Within MACE-MPA-0+D3(BJ) (machine-learned potential), Sc₂SrBaSe₆ in Cm, no. 8 is found to have a formation enthalpy of -1.65 eV/atom. ZnGaYLa in F4̄3m, no. 216 was studied in r2SCAN meta-GGA, where its formation enthalpy equals -0.51 eV/atom. Within PET-MAD-S 1.6 (machine-learned potential), SrBrI in P4/nmm is found to have a formation enthalpy of -2.32 eV/atom. Within MACE-MPA-0 (machine-learned potential), Ir2Al3 in P-3m1 is found to have a formation enthalpy of -0.80 eV/atom. Within DFT-LDA, PdPtRuTa in Pmmm, no. 47 (remark: doubtful: it includes the strain energy of another functional's geometry) is found to have a formation enthalpy of -0.48 eV/atom. Within r2SCAN meta-GGA, Ag₃AsS₄ in Pmn2₁, no. 31 is found to have a formation enthalpy of -0.17 eV/atom. AlInSc₂N₄ in Cmmm, no. 65 was studied in rMS-RPBEl, where its formation enthalpy equals -0.97 eV/atom. Within HSE06 hybrid DFT, Cu₇Rh in P4/mmm, no. 123 is found to have a formation enthalpy of 0.00 eV/atom. Within DFT-LDA, CuZr₄ in I4/mmm, no. 139 (remark: doubtful: it includes the strain energy of another functional's geometry) is found to have a formation enthalpy of -0.05 eV/atom. Within TPSS, HgMg₅O₆ in Amm2, no. 38 (remark: doubtful: it includes the strain energy of another functional's geometry) is found to have a formation enthalpy of -2.24 eV/atom. Within OFR2, Cd₅Zn₂Te₇ in Imm2, no. 44 (remark: doubtful: it includes the strain energy of another functional's geometry) is found to have a formation enthalpy of -0.48 eV/atom. Within r2SCAN meta-GGA, ZnBeSe₂ in I4̄2d, no. 122 is found to have a formation enthalpy of -0.88 eV/atom. wurtzite Si₀.₅Ge₀.₅ was studied in WC, where its formation enthalpy equals 0.03 eV/atom. Mg₂Cd₄Se₃STe₂ in C2, no. 5 was studied in SevenNet-l3i5 (machine-learned potential), where its formation enthalpy equals -0.75 eV/atom. Within GGA-PBEsol, YRh2NiB in P4/mmm is found to have a formation enthalpy of -0.72 eV/atom. Within HSE06 hybrid DFT, ordered Ba₀.₂₅Ca₀.₇₅Pb₂ in R32, no. 155 is found to have a formation enthalpy of -0.21 eV/atom. Within HSE06 hybrid DFT, CuNiAgTa in I4̄m2, no. 119 (remark: doubtful: it includes the strain energy of another functional's geometry) is found to have a formation enthalpy of 0.30 eV/atom. Experimentally, ZrS2 (α, P-3m1) has a formation enthalpy of -577.39 kJ/mol, or -1.9948 eV/atom (298 K). ZrS₂ in Pca2₁, no. 29 was studied in HSE06 hybrid DFT (remark: doubtful: it includes the strain energy of another functional's geometry), where its formation enthalpy equals -1.62 eV/atom. VZr₂B₄ in Immm, no. 71 was studied in SOGGA, where its formation enthalpy equals -0.76 eV/atom. AlGa₂InSb₄ in P4̄2m, no. 111 was studied in r2SCAN+rVV10, where its formation enthalpy equals -0.19 eV/atom. Within SCAN+rVV10, B₄PAs₂Sb in Pmm2, no. 25 is found to have a formation enthalpy of -0.01 eV/atom. Within SevenNet-0 (machine-learned potential), Sc6Co3IrSn2 in I4mm is found to have a formation enthalpy of -0.62 eV/atom. InLaS₃ in Pnma, no. 62 was studied in GGA-PBEsol, where its formation enthalpy equals -1.41 eV/atom. Within GGA-PBEsol, CdLi₂GeSe₂S₂ in P1, no. 1 is found to have a formation enthalpy of -0.80 eV/atom.